Computed values

Task: estimate the PBE+D3(BJ) result for trigonal HfSnPtSe₆ [P3m1, #156].
Answer: cell length a 3.766 Å, lattice parameter c 17.11 Å, density ρ 7.637 g/cm3, average nearest-neighbor distance 2.637 Å, smallest first-neighbour distance of selenium 2.523 Å and longest Se–X distance (X = first-shell neighbor) 2.715 Å

Task: estimate the PBE+D3(BJ) result for trigonal Sn₂S₃Se [P3m1, #156].
Answer: cell length a 3.708 Å, lattice parameter c 11.78 Å, density ρ 4.883 g/cm3, average nearest-neighbor distance 2.612 Å, smallest first-neighbour distance of selenium 2.689 Å and longest Se–X distance (X = first-shell neighbor) 2.689 Å

Task: estimate the DFT-PBE result for monoclinic Sb₂RuFeO₆ [C2/m, #12].
Answer: cell length a 5.911 Å, unit-cell parameter b 5.378 Å, lattice parameter c 8.070 Å, density ρ 6.427 g/cm3, average nearest-neighbor distance 2.005 Å and cell angle beta (conventional cell) 90.03 °

Q: What does DFT-PBEsol give for MnFeCo3Ni3 [P4mm]?
A: The cell length a is 3.487 Å, the lattice parameter c is 6.977 Å, the density ρ is 9.073 g/cm3 and the average nearest-neighbor distance is 2.450 Å.

Task: estimate the PBE+U result for cubic Mn₃P₄O₆F₆ [I4̄3m, #217].
Answer: cell length a 8.333 Å

Task: estimate the DFT-PBEsol result for Ga4P3As [R3m].
Answer: cell length a 3.884 Å, lattice parameter c 38.06 Å, density ρ 4.475 g/cm3 and average nearest-neighbor distance 2.364 Å

Task: estimate the DFT-PBEsol result for monoclinic InAlO₃ [C2/m, #12].
Answer: cell length a 11.22 Å, unit-cell parameter b 3.058 Å, lattice parameter c 6.569 Å, density ρ 5.772 g/cm3, average nearest-neighbor distance 1.931 Å and cell angle beta (conventional cell) 104.2 °

Q: What does DFT-PBE give for Hf8Al2C3N3 [P-3m1]?
A: The cell length a is 3.252 Å, the lattice parameter c is 24.91 Å, the density ρ is 11.36 g/cm3 and the average nearest-neighbor distance is 2.362 Å.